DFT results

At the HISS level, GeMn2 (10-10) (space group P63/mmc, no. 194) (14.2 Å film) shows a calculated bandgap of 0.00 eV.

At the PBEsol level, DyFeSi (space group P4/nmm, no. 129) shows a calculated bandgap of 0.00 eV.

At the HSE06 level, a neutral Pt vacancy defect (site 1 of 4) in Al9Cu2Pt4 (space group P3m1, no. 156) (45-atom cell, from the pure elements) (remark: doubtful: it includes the strain energy of another functional's geometry) shows a ΔEf of 3.62 eV.

According to PBEsol+DMFT, NiPV (space group P-62m, no. 189) has a largest local d moment surviving at long times in the paramagnet of 0.534 μ_B and a largest instantaneous d-shell magnetic moment of 1.971 μ_B.